Simulation summary

crystal & symmetry & theory & remark & result \\
\hline
Ag3CuCl4 & I-42m & GFN1-xTB (tight binding) & - & elastic constant C33 51.27 GPa; elastic constant C44 8.82 GPa; Poisson's ratio (Hill average) 0.433; longitudinal speed of sound in a polycrystal 3.581 km/s; transverse speed of sound in a polycrystal 1.232 km/s; elastic Debye temperature 141.4 K \\
CuTiHf & P4/nmm, tetragonal & PBEsol & - & elastic constant C33 180.3 GPa; elastic constant C44 76.88 GPa; Drude plasma energy (mean over directions) 3.391 eV; Drude plasma energy (in the basal plane) 3.594 eV; resistivity times mean free path, ρλ (mean over directions) 16.66 10⁻¹⁶ Ω m²; resistivity times mean free path, ρλ (in the basal plane) 14.87 10⁻¹⁶ Ω m² \\
PtTiS$_{2}$Se$_{2}$ & P$\bar{3}$m1, trigonal & BEEF-vdW & doubtful: it relaxed to a cell whose proportions differ from the given one's by over 8% & elastic constant C33 11.59 GPa; elastic constant C44 4.09 GPa; Poisson's ratio (Hill average) 0.229 \\
Cu$_{2}$Ca$_{2}$AsSb & P$\bar{6}$m2, hexagonal & LDA & - & elastic constant C33 76.12 GPa; elastic constant C44 36.39 GPa; Poisson's ratio (Hill average) 0.244; longitudinal speed of sound in a polycrystal 4.765 km/s; transverse speed of sound in a polycrystal 2.773 km/s; elastic Debye temperature 335.1 K \\
Cs$_{2}$SeI$_{4}$ & I4/mmm, tetragonal & PBEsol & - & elastic constant C33 13.68 GPa; elastic constant C44 5.60 GPa; Poisson's ratio (Hill average) 0.250; longitudinal speed of sound in a polycrystal 1.848 km/s; transverse speed of sound in a polycrystal 1.066 km/s; elastic Debye temperature 96.03 K \\
LaIrAl6 & P4/mmm & r2SCAN & - & elastic constant C33 165.7 GPa; elastic constant C44 58.60 GPa; Poisson's ratio (Hill average) 0.254; longitudinal speed of sound in a polycrystal 5.734 km/s; transverse speed of sound in a polycrystal 3.293 km/s; elastic Debye temperature 405.5 K \\
ZrGe$_{2}$N$_{4}$ & R3m, rhombohedral & PBEsol & - & elastic constant C33 245.1 GPa; elastic constant C44 73.52 GPa; Poisson's ratio (Hill average) 0.321; longitudinal speed of sound in a polycrystal 6.862 km/s; transverse speed of sound in a polycrystal 3.525 km/s; elastic Debye temperature 523.1 K \\
Al$_{2}$LaMg & P4/mmm, tetragonal & PBEsol & - & elastic constant C33 112.9 GPa; elastic constant C44 51.06 GPa; Poisson's ratio (Hill average) 0.201; longitudinal speed of sound in a polycrystal 5.380 km/s; transverse speed of sound in a polycrystal 3.290 km/s; elastic Debye temperature 380.1 K \\
Al$_{2}$Pt$_{3}$Ca & P6/mmm, hexagonal & PBEsol & - & elastic constant C33 295.7 GPa; elastic constant C44 70.59 GPa; highest zone-centre vibration of the computed cell 399.7 cm⁻¹; Poisson's ratio (Hill average) 0.268; longitudinal speed of sound in a polycrystal 4.864 km/s; transverse speed of sound in a polycrystal 2.737 km/s \\
ZnYP & P$\bar{6}$m2, hexagonal & HSE06 & - & elastic constant C33 128.8 GPa; elastic constant C44 73.87 GPa; Poisson's ratio (Hill average) 0.252; longitudinal speed of sound in a polycrystal 5.436 km/s; transverse speed of sound in a polycrystal 3.128 km/s; elastic Debye temperature 391.5 K \\
HfBa$_{2}$S$_{2}$Se$_{2}$ & I4/mmm, tetragonal & PBEsol & - & elastic constant C33 106.5 GPa; elastic constant C44 19.29 GPa; Poisson's ratio (Hill average) 0.281; longitudinal speed of sound in a polycrystal 4.165 km/s; transverse speed of sound in a polycrystal 2.300 km/s; elastic Debye temperature 251.9 K \\
hR24-WB$_{3}$ & - & PBEsol & - & elastic constant C33 476.4 GPa; elastic constant C44 279.1 GPa; Poisson's ratio (Hill average) 0.176; longitudinal speed of sound in a polycrystal 7.986 km/s; transverse speed of sound in a polycrystal 5.007 km/s; elastic Debye temperature 787.2 K \\
BaPdSiGe2 & No. 107 & PBEsol & - & elastic constant C33 134.7 GPa; elastic constant C44 53.00 GPa; Drude plasma energy (mean over directions) 5.129 eV; Drude plasma energy (in the basal plane) 5.532 eV; Drude plasma energy (along c) 4.207 eV; resistivity times mean free path, ρλ (mean over directions) 14.89 10⁻¹⁶ Ω m² \\
InGaNBi & P3m1 & HSE06 & - & elastic constant C33 52.11 GPa; elastic constant C44 3.01 GPa; Poisson's ratio (Hill average) 0.323 \\
Hf2Ti3N4 & P-3m1 & PBEsol & - & elastic constant C33 431.8 GPa; elastic constant C44 100.2 GPa; Poisson's ratio (Hill average) 0.274; longitudinal speed of sound in a polycrystal 6.714 km/s; transverse speed of sound in a polycrystal 3.748 km/s; elastic Debye temperature 554.5 K \\
Ag$_{2}$BeI$_{4}$ & I$\bar{4}$2m, tetragonal & GFN1-xTB (tight binding) & - & elastic constant C33 30.38 GPa; elastic constant C44 9.23 GPa; Poisson's ratio (Hill average) 0.315; longitudinal speed of sound in a polycrystal 2.250 km/s; transverse speed of sound in a polycrystal 1.170 km/s; elastic Debye temperature 118.8 K \\
NiLa$_{2}$N$_{2}$ & I4/mmm, tetragonal & PBEsol & - & elastic constant C33 269.1 GPa; elastic constant C44 35.10 GPa; Poisson's ratio (Hill average) 0.300; longitudinal speed of sound in a polycrystal 5.171 km/s; transverse speed of sound in a polycrystal 2.763 km/s; elastic Debye temperature 360.9 K \\
Ta$_{2}$HfN & P4/nmm, tetragonal & PBEsol & - & elastic constant C33 360.5 GPa; elastic constant C44 86.97 GPa; Poisson's ratio (Hill average) 0.340; longitudinal speed of sound in a polycrystal 4.657 km/s; transverse speed of sound in a polycrystal 2.294 km/s; elastic Debye temperature 312.1 K \\
Sn$_{3}$Ag$_{2}$Ca & P6/mmm, hexagonal & HSEsol & - & elastic constant C33 128.2 GPa; elastic constant C44 1.68 GPa; Poisson's ratio (Hill average) 0.410; longitudinal speed of sound in a polycrystal 3.323 km/s; transverse speed of sound in a polycrystal 1.297 km/s; elastic Debye temperature 149.9 K \\
CuV$_{3}$Ta$_{2}$ & R$\bar{3}$m, rhombohedral & PBEsol & - & elastic constant C33 374.3 GPa; elastic constant C44 82.21 GPa; Poisson's ratio (Hill average) 0.326; longitudinal speed of sound in a polycrystal 5.319 km/s; transverse speed of sound in a polycrystal 2.703 km/s; elastic Debye temperature 371.8 K \\
InAl4P4Sb & R3m & PBEsol & - & elastic constant C33 143.4 GPa; elastic constant C44 32.88 GPa; Poisson's ratio (Hill average) 0.279; Vickers hardness (empirical estimate) 5.755 GPa; longitudinal speed of sound in a polycrystal 6.061 km/s; transverse speed of sound in a polycrystal 3.356 km/s \\
TiTa$_{2}$B$_{6}$ & P6/mmm, hexagonal & PBEsol & - & elastic constant C33 505.1 GPa; elastic constant C44 261.0 GPa; Poisson's ratio (Hill average) 0.181; longitudinal speed of sound in a polycrystal 7.960 km/s; transverse speed of sound in a polycrystal 4.967 km/s; elastic Debye temperature 788.8 K \\
Al$_{7}$P$_{2}$Sb$_{5}$ & R3m, rhombohedral & PBEsol & - & elastic constant C33 118.7 GPa; elastic constant C44 27.85 GPa; Poisson's ratio (Hill average) 0.274; Vickers hardness (empirical estimate) 4.805 GPa; longitudinal speed of sound in a polycrystal 5.153 km/s; transverse speed of sound in a polycrystal 2.877 km/s \\
Pt$_{3}$TeS$_{2}$Se$_{3}$ & P3m1, trigonal & rVV10 & - & elastic constant C33 36.66 GPa; elastic constant C44 25.14 GPa; Poisson's ratio (Hill average) 0.260 \\
Ga$_{2}$Al$_{2}$P$_{3}$Bi & P3m1, trigonal & HSE06 & - & elastic constant C33 155.0 GPa; elastic constant C44 32.36 GPa; Poisson's ratio (Hill average) 0.277; longitudinal speed of sound in a polycrystal 5.257 km/s; transverse speed of sound in a polycrystal 2.918 km/s; elastic Debye temperature 340.6 K \\
Au$_{2}$MgSrGe$_{2}$ & P$\bar{3}$m1, trigonal & PBEsol & - & elastic constant C33 86.22 GPa; elastic constant C44 27.18 GPa; Drude plasma energy (mean over directions) 4.496 eV; Drude plasma energy (in the basal plane) 4.643 eV; Drude plasma energy (along c) 4.188 eV; resistivity times mean free path, ρλ (mean over directions) 17.05 10⁻¹⁶ Ω m² \\
PtTa$_{2}$Zr$_{2}$ & I4/mmm, tetragonal & PBEsol & - & elastic constant C33 231.2 GPa; elastic constant C44 68.32 GPa; Drude plasma energy (mean over directions) 4.937 eV; Drude plasma energy (in the basal plane) 5.222 eV; Drude plasma energy (along c) 4.313 eV; resistivity times mean free path, ρλ (mean over directions) 9.172 10⁻¹⁶ Ω m² \\
Sr2CdO3 & I4/mmm & r2SCAN & - & elastic constant C33 192.3 GPa; elastic constant C44 53.02 GPa; Poisson's ratio (Hill average) 0.262; longitudinal speed of sound in a polycrystal 5.468 km/s; transverse speed of sound in a polycrystal 3.105 km/s; elastic Debye temperature 409.5 K \\
AlNi$_{2}$Mo & P4/mmm, tetragonal & PBEsol & - & elastic constant C33 265.4 GPa; elastic constant C44 157.6 GPa; Drude plasma energy (mean over directions) 5.727 eV; Drude plasma energy (in the basal plane) 6.197 eV; Drude plasma energy (along c) 4.645 eV; resistivity times mean free path, ρλ (mean over directions) 6.874 10⁻¹⁶ Ω m² \\
NiYSiN & P4/nmm, tetragonal & r2SCAN & - & elastic constant C33 337.0 GPa; elastic constant C44 105.2 GPa; Poisson's ratio (Hill average) 0.279; longitudinal speed of sound in a polycrystal 6.885 km/s; transverse speed of sound in a polycrystal 3.812 km/s; elastic Debye temperature 530.5 K \\
Ni$_{3}$Sr$_{2}$ & P$\bar{3}$m1, trigonal & HSE06 & - & elastic constant C33 52.34 GPa; elastic constant C44 4.85 GPa; Poisson's ratio (Hill average) 0.303 \\
ScAl2CNO & R-3m & PBEsol & - & elastic constant C33 294.0 GPa; elastic constant C44 127.4 GPa; Poisson's ratio (Hill average) 0.225; longitudinal speed of sound in a polycrystal 10.02 km/s; transverse speed of sound in a polycrystal 5.970 km/s; elastic Debye temperature 882.9 K \\